orthorhombic LaY₂IrN(010) surface (space group Cmcm)
functional: DFT (r2SCAN)
remark: perhaps lowered by a distortion
surface energy: 1.4 J/m²

cubic Sc₂RuAl(331) surface (space group Fm-3m)
functional: DFT (r2SCAN)
surface energy: 1.6 J/m²

half-Heusler MnIrSb(111) surface
functional: DFT (r2SCAN)
surface energy: 1.1 J/m²

orthorhombic ScNi₄Si(021) surface (space group Cmmm), no spin
functional: DFT (PBEsol)
surface energy: 2.4 J/m²

SrPb2Cd2S3F4 (space group C2), (001) surface
functional: DFT (r2SCAN)
surface energy: 0.4 J/m²

hexagonal Ru₃Al(11-20) surface (space group P6₃/mmc)
functional: DFT (r2SCAN)
surface energy: 2.3 J/m²

orthorhombic copper(III) oxide(310) surface (space group Fdd2)
functional: DFT (r2SCAN)
surface energy: 1.0 J/m²

hexagonal Nd₂CuGa₃(11-21) surface (space group P6/mmm)
functional: DFT (r2SCAN)
surface energy: 1.1 J/m²

cubic MgTiPd₂(111) surface (space group Fm-3m)
functional: DFT (r2SCAN)
surface energy: 1.5 J/m²

orthorhombic zinc uranate(010) surface (space group Cmmm)
functional: DFT (r2SCAN)
surface energy: 0.6 J/m²

hexagonal KCdP(0001) surface (space group P6₃/mmc)
functional: DFT (r2SCAN)
surface energy: 0.4 J/m²

orthorhombic Ca₈As₂S₅(130) surface (space group Cmc2₁)
functional: DFT (r2SCAN)
surface energy: 0.6 J/m²

cubic Mg₃ZnN(210) surface (space group Pm-3m)
functional: DFT (r2SCAN)
surface energy: 1.1 J/m²

BiW2Se3SBr2Cl (space group C2), (11-3) surface
functional: DFT (r2SCAN)
remark: may be polar
surface energy: 0.4 J/m²

Zn2BPN4 (space group I-4), (100) surface
functional: DFT (r2SCAN)
surface energy: 2.2 J/m²

triclinic Bi₃GaTa₁₁NbO₃₆(001) surface (space group P1)
functional: DFT (r2SCAN)
surface energy: 0.9 J/m²

tetragonal LiPt₄CuZnAl(112) surface (space group P4/mmm)
functional: DFT (PBEsol)
surface energy: 1.6 J/m²

hexagonal Y₇Ga₁₆Pb(10-12) surface (space group P6/mmm)
functional: DFT (r2SCAN)
surface energy: 1.2 J/m²

tetragonal Mg₂GeTe₄(100) surface (space group I-4)
functional: r2SCAN+rVV10
remark: perhaps lowered by a distortion
surface energy: 0.5 J/m²

tetragonal Zr₃Si₂(221) surface (space group P4/mbm)
functional: DFT (r2SCAN)
surface energy: 2.1 J/m²

orthorhombic Na₂Ni₃Ge₅(010) surface (space group Ibam), no spin
functional: r2SCAN+rVV10
surface energy: 1.0 J/m²

Mn3B (space group Cmcm), (041) surface
functional: DFT (r2SCAN)
surface energy: 2.1 J/m²

triclinic TiVO₄(OH) (space group P-1), (01-2) facet
functional: r2SCAN+U+rVV10
surface energy: 0.9 J/m²

tetragonal cesium calcium phosphate(100) surface (space group I-4)
functional: DFT (r2SCAN)
surface energy: 0.5 J/m²